At the mBJ level, BaHfAsPO$_{8}$ (Cm, #8) shows a theoretical smallest direct gap of 6.370 eV.